DFT results

an isolated pair of neutral Si atoms, lowest electronic state found, spin-unrestricted by scalar-relativistic r2SCAN -> expectation value of S² (0.4 Å apart) 2.01, expectation value of S² (0.45 Å apart) 2.03, expectation value of S² (0.5 Å apart) 0.40, expectation value of S² (0.6 Å apart) 0.00, expectation value of S² (0.7 Å apart) 0.00, expectation value of S² (0.8 Å apart) 0.00
bare W(110) surface, reaction Hf(OiPr)4 → C12H27HfO4* + H* (by C-H scission; Hf(OiPr)4 = tetraisopropoxohafnium) at a full inhibitor layer of (dimethylamino)trimethylsilane (bound by SiMe3(NMe2) → SiC5H14N* + ½ H2; 2.0 per nm²), A = 1.48 nm² per cell by r2SCAN+rVV10 (remark: not checked against measurements; the inhibitors move aside, over an unknown barrier) -> reaction energy (from the separated reactants to the adsorbed products) -0.39 eV
amorphous In-Zn oxide (In:Zn = 5:1), O atom (bonded to 4 In; 2.85 Å from the defect) at an O vacancy (charge 0; the missing O was bonded to 3 In and 1 Zn; nearest metals In at 1.8 Å, Zn at 2.4 Å, In at 2.6 Å, In at 2.7 Å and In at 3.0 Å) by HSE06 on r2SCAN geometries (remark: such values missed their lab check; a learned potential made the glass; it may ionize in a larger cell) -> quadrupole coupling C_Q of ¹⁷O -0.73 MHz
wurtzite AlN (0001) film sandwiched between short-circuited SrO-terminated SrMoO3(001) electrodes, 8 cation planes thick, cubic perovskite SrMoO3 strained to fit the film, single domain by TASK on r2SCAN+rVV10 geometries (remark: the same calculation in HSE06 missed its lab check; an electrode reconstructed; an interface reacted; sensitive to spin) -> electron barrier (interface that the polarization points away from) 5.03 eV, electron barrier (interface that the polarization points toward) 1.12 eV, hole barrier (interface that the polarization points away from) 0.85 eV, hole barrier (interface that the polarization points toward) 4.76 eV
Cu [Fm-3m, cubic], interstitial N at the dislocation whose line lies at 60° to its 1/2⟨110⟩ Burgers vector, b = 1/2⟨110⟩, ξ ∥ ⟨110⟩, (111) glide plane, defect repeated periodically every 7.6 Å along the line by GGA-PBEsol (remark: the same calculation in r2SCAN missed its lab check) -> binding energy to the dislocation (positive if they attract) 0.47 eV
reaction Mo(N(CH3)2)* + H* → Mo* + HN(CH3)2* on Si-terminated Mo5Si3(110) by optB88-vdW//rev-vdW-DF2 (remark: the same calculation in rev-vdW-DF2 missed its lab check; only an estimate, as no saddle converged) -> activation barrier from the separately adsorbed reactants 1.67 eV
gas-phase reaction AlH(CH3)Cl → AlH(CH3) + Cl by a collision-limit estimate on PBE0-D3(BJ) with Lindemann falloff (remark: not checked against measurements) -> log10 of an upper bound on the rate constant in s⁻¹ (300 °C, in 100 Pa of N2) -28.7
wurtzite AlN co-doped with Ca (8.33% of cation sites) and Si (8.33% of cation sites), film orientation (0001), -1% biaxial strain, Al40Ca4Si4N48 simulation cell, one quasi-random structure by GGA-PBEsol (remark: the same calculation in r2SCAN+rVV10 missed its lab check) -> electromechanical coupling kt² 5.9 %
gas-phase dissociative electron attachment e⁻ + n-C4H10 → nBu + H⁻, parent molecule: butane by B2GP-PLYP-D3(BJ)//ωB97X-D3(BJ) (remark: not checked against measurements) -> thermochemical threshold energy at 0 K 3.69 eV
C replacing O in amorphous HfO2 between platinum (111) electrodes, 1.2 Å from the outermost atomic plane of the electrode at interface 1, coordinated by 2 Hf and 1 Pt, 9.9×10¹³ cm⁻² by GGA-PBEsol (remark: one site in one model; the defect moves or rebonds away from this site; includes another atom's leaving its site) -> number of Bader electrons that the electrode gains from the defect 1.28, Bader charge of the C atom 0.58 e
the gas-phase dissociation SiF3(NHtBu)⁻ → SiF2(NHtBu)⁻ + F by ωB97M-V//ωB97X-D3(BJ) (remark: not checked against measurements; the ion is at best metastable; a dipole-bound anion wouldn't show in this basis) -> dissociation energy at 0 K 4.34 eV
Ru(0001), with a quarter layer of O in hcp hollows (2×2), O atom (bonded to C, and to 2 Ru of the surface) of intact adsorbed butanal, coverage 0.99 per nm² by r2SCAN ΔSCF on r2SCAN+rVV10 geometries (remark: not checked against measurements) -> core-level O 1s binding-energy shift (relative to O bonded to C in gaseous butanal, after adding the adsorbate-free surface's work function) -2.47 eV, initial-state part of the O 1s shift (relative to O bonded to C in gaseous butanal, after adding the adsorbate-free surface's work function) 1.79 eV, final-state (screening) part of the O 1s shift (relative to O bonded to C in gaseous butanal, after adding the adsorbate-free surface's work function) -4.26 eV
a-InZnO (In:Zn = 1:1), O atom (bonded to 2 In and 1 Zn at 1.87 to 2.13 Å), defect-free, melt-quenched sample 4 by r2SCAN with semicore states (remark: such values missed their lab check; a learned potential made the glass) -> quadrupole coupling C_Q of ¹⁷O 3.13 MHz
rutile-phase TiO2 containing 2 Ga in place of Ti and 2 Cl in place of O per 8 formula units, stress-free monoclinic cell (Cm), most stable ordering examined, axes of the rutile prototype with a ≤ b, constant-strain values for one domain at 0 K by LDA (remark: the same calculation in r2SCAN+rVV10 missed its lab check; the cell is polar, so this may be a frozen ferroelectric's response; undoped rutile TiO2 comes out much too soft) -> permittivity between fields of ±1 MV/cm (along c) 43.1, polarization induced by 1 MV/cm (along c, in the stiffer sense) 3.73 μC/cm², energy density stored at 1 MV/cm (along c, in the stiffer sense) 1.85 J/cm³, polarization induced by 1 MV/cm (along c, in the softer sense) 3.73 μC/cm², energy density stored at 1 MV/cm (along c, in the softer sense) 1.86 J/cm³
TiN [Fm-3m, cubic], substitutional Pd impurity at the N site by r²SCAN -> Bader charge of Pd -1.08 e, magnetic moment of Pd 0.0 μB, relaxation volume 14.1 Å³, shortest Pd-Ti distance 2.36 Å, shortest Pd-N distance 3.01 Å
amorphous In-Ga-Zn oxide (In:Ga:Zn = 5:1:6), Ga atom (neighbours O at 1.81, 1.83 and 1.87 Å; nearest metal In at 3.02 Å; 1.81 Å from the defect) with the most spin in its sphere at an O vacancy (charge +1; the missing O was bonded to 2 In, 1 Ga and 1 Zn; nearest metals Ga at 1.8 Å, In at 2.0 Å, Zn at 2.4 Å, In at 2.7 Å and In at 3.6 Å) by HSE06 on r2SCAN geometries (remark: a learned potential made the glass; this form is never the stable one in HSE06) -> net s spin on the atom (in its PAW sphere) 0.062 electrons, net p spin on the atom (in its PAW sphere) 0.097 electrons, net d spin on the atom (in its PAW sphere) 0.013 electrons